Hg8S6TeSe in Pm / AM05 (remark: doubtful: it includes the strain energy of another functional's geometry) / mixing enthalpy with respect to Pmn21 Hg₄S₃Se and Pmn21 Hg₄S₃Te: 1.503 meV/atom